Calculated properties

Formula	Space group	Theory	Magnetic moment per atom [Bohr magnetons per atom]
LiNO3·H2O	P1	vdW-DF3-opt2	0.0
KCuO3	Pm-3m	r2SCAN	0.4
O7PVZr	C2/m	r2SCAN	0.0
BiMnNa	P4/nmm	r2SCAN	0.0
Ga2Ge2Na	I4/mmm	PBE	0.0
CsF5Hf	P4/m	r2SCAN+rVV10	0.0
BiO3Sb	P21/c	r2SCAN+rVV10	0.0
As6Mg7Sr2	P-3m1	r2SCAN+rVV10	0.0
LiGaPo2	Pna21	r2SCAN+rVV10	0.0
AgK2NbS4	Fddd	r2SCAN+rVV10	0.0
tellurium dioxide	P212121	r2SCAN+D4	0.0
Li2TlZr	Fm-3m	r2SCAN	0.0